Calculated properties

With r2SCAN+DMFT at 600 K with a fixed double counting, paramagnetic, with an assumed rate for phonons, we obtain for the thorium manganese silicide ThMnSi2 (Cmcm) a DMFT resistivity at 600 K of 124 μΩ·cm and a Seebeck coefficient S of the paramagnetic phase at T = 600 K from DMFT of -8 uV/K.